DFT results

[r2SCAN meta-GGA] Dy4Ni2InGe4 [C2/m]: lightness in the CIE L*a*b* color space = 76, CIE a* = 0.00, CIELAB yellow-blue coordinate b* = 3, chroma (C*_ab) = 3
[r2SCAN+rVV10 shifted to the HSE06 gap] Bi2MgCaK2 [P-4m2, tetragonal]: theoretical absorption onset energy minus bandgap = 0.07 eV, photon energy hν at the 10 per micron onset of direct absorption = 2.29 eV, coefficient of direct absorption for 589 nm light = 7.6 per μm, ideal PCE at 0.5 μm absorber thickness (direct transitions only) = 30.2 %
[r2SCAN meta-GGA] ZrKRbF6 [P-31c, trigonal]: electron occupation of the 2p subshell per fluorine atom = 5.6, fluorine 2p band centre (filled states only, valence band top at zero) = -0.79 eV
[r2SCAN meta-GGA] ThAs [Pm-3m]: real relative permittivity (n² − k²) at 633 nm = 11, Im(ε) at 633 nm = 8.0
[r2SCAN meta-GGA] SnLi2Rb2O4 [C2/m, monoclinic]: electron occupation of the 2p subshell per oxygen atom = 5.2, oxygen 2p band centre (filled states only, valence band top at zero) = -1.38 eV
[r2SCAN+rVV10] Ta2S8I [I422, tetragonal]: mean Bader atomic volume of tantalum = 11.8 Å3, mean Bader atomic volume of sulfur = 23.8 Å3, mean Bader atomic volume of iodine = 42.1 Å3
[r2SCAN meta-GGA] RbH3 [R3m]: electron effective mass m_n* (density of states) = 4.8 mₑ, effective density of states for electrons at T = 300 K = 2.7e+20 cm^-3, energy separation between the two lowest conduction bands = 1.63 eV, effective mass (holes) = 3.7 mₑ, density of states effective mass of holes = 5.9 mₑ, valence-band effective DOS at 300 K = 3.6e+20 cm^-3
[r2SCAN meta-GGA] FeMnCr2 [F-43m, cubic]: ΔE_f = 0.17 eV per atom
[r2SCAN+U+rVV10] NiKCsI4 [P21/m, monoclinic]: average volume per atom = 41.2 Å³ per atom
[r2SCAN meta-GGA] Cu2Pt3Fe2 [Cmmm, orthorhombic]: J_s = 0.90 T, electron spin polarisation at ε_F = -42 %
[r2SCAN meta-GGA] Pd3Sr2Ge4Si [P-4m2, tetragonal]: lightness in the CIE L*a*b* color space = 78, CIE a* = 1, CIELAB yellow-blue coordinate b* = 10, chroma (C*_ab) = 11
[r2SCAN+rVV10] TlAmS2 [R-3m]: average volume per atom = 26.6 Å³ per atom